DFT results

We ran scalar-relativistic r2SCAN on a pair of neutral He and In atoms in vacuum (ΔE = E_pair − ΣE_atom, lowest electronic state identified) (remark: not checked against measurements) and found that its interaction energy (2.2 Å apart) is 0.331 eV, its interaction energy (2.4 Å apart) is 0.177 eV, its interaction energy (2.6 Å apart) is 0.095 eV and its interaction energy (2.8 Å apart) is 0.050 eV.
When Mg-substituted polar orthorhombic HfO₂ with Mg on 3.12% of cation sites and 1.56% of the O sites vacant to compensate it (ε_biax = +1%, (001) film, one Hf₃₁MgO₆₃ SQS, monodomain, axes: 1 long, 3 along P (P = 0 in fluorite)) is calculated with LDA (remark: not checked against measurements), the piezoelectric constant d33,f of a clamped film (along its normal) is -4.23 pm/V.
When a pair of neutral F and Nb atoms in vacuum (ΔE = E_pair − ΣE_atom, lowest electronic state identified) is calculated with scalar-relativistic CCSD(T) (remark: not checked against measurements), the interaction energy (0.7 Å apart) is 236.6 eV, the interaction energy (0.8 Å apart) is 133.4 eV, the interaction energy (0.9 Å apart) is 76.99 eV, the interaction energy (1 Å apart) is 44.74 eV, the interaction energy (1.1 Å apart) is 25.19 eV and the interaction energy (1.2 Å apart) is 12.86 eV.
We ran RPBE on oxygen diffusion along the (10-11)[1-210] symmetric tilt grain boundary in hexagonal close-packed ruthenium (remark: the same calculation in r2SCAN missed its lab check) and found that its activation energy including any defect formation (along [1-210]) is 0.83 eV, its activation energy including any defect formation (along [10-1-2]) is 1.65 eV, its activation energy in the easiest direction minus the bulk's is -0.15 eV and its activation energy in the easiest direction minus the bulk's, plus the segregation energy is -0.93 eV.